Calculated properties

Q: What does r2SCAN give for a (10-11)-oriented Pt3In2 surface (#194)?
A: The surface formation energy is 1.3 J/m².

Task: estimate the r2SCAN result for the (01-11) surface of Mg3Ni3Al2 (R-3m) (no spin).
Answer: surface formation energy 1.5 J/m²

Q: What does r2SCAN give for the (20-21) surface of Ca3C3Se (P-6m2) (remark: may be polar)?
A: The surface formation energy is 0.9 J/m².

Task: estimate the r²SCAN+rVV10 result for a (0001)-oriented LaInTe2 surface (#166) (remark: may be polar).
Answer: surface formation energy 0.6 J/m²

Task: estimate the r2SCAN result for the (110) surface of Li7CuCo8C32O32 (P-43m) (no spin).
Answer: surface formation energy 0.2 J/m²

Q: What does r²SCAN+rVV10 give for the (101) surface of Cu2Al2Te3Se (C2)?
A: The surface formation energy is 0.6 J/m².

Task: estimate the r²SCAN+D4 result for a (011)-oriented LiC32O4N2H33 surface (#1).
Answer: surface formation energy 0.1 J/m²

Task: estimate the r²SCAN+rVV10 result for the (211) surface of MgScInS4 (P-4m2) (remark: may be polar).
Answer: surface formation energy 0.9 J/m²